DFT results

With r²SCAN, we obtain for CuGeF4 (space group C2/c) (at 9 GPa) a magnetization M of 0.17 μB per atom.
Calculations on MnFe$_4$Pt$_3$ (space group #6) ((001) plane strained biaxially by -2%) with r²SCAN yield a magnetization M of 0.00 μB per atom.
Calculations on VMn$_2$GaO$_6$ (space group #146) with GGA-PBEsol yield a magnetization M of 1.00 μB per atom.
With PBEsol+SOC, we obtain for Fe$_6$CoNi (space group #187) a magnetization M of 2.15 μB per atom.
With DFT-LDA, we obtain for HfTiVTe6 (space group P3m1) a magnetization M of 0.13 μB per atom.
Calculations on IrSeSO$_8$ (space group #8) with HLE16 yield a magnetization M of 0.09 μB per atom.
Calculations on Sm$_3$InO (space group #221) with r²SCAN yield a magnetization M of 3.49 μB per atom.
Calculations on Sr2La2CoW2O12 (space group R-3m) with SOGGA yield a magnetization M of 0.16 μB per atom.